Calculated properties

Task: estimate the r2SCAN+rVV10 result for adsorbed H2O2 on a fluorinated monoclinic HfO2 (-111) surface carrying 18.3 F atoms per nm² (adsorbed without dissociation, 0.76/nm²) (remark: the surface is metastable, as it has a lower form; a bond of the surface opens).
Answer: shortest O-Hf bond length between adsorbate and surface 2.33 Å, d_min(H···F) for O-H···F hydrogen bonds donated by the adsorbate 1.59 Å, largest O-H bond length change, adsorbed minus free molecule 0.028 Å and largest O-O bond length change, adsorbed minus free molecule -0.002 Å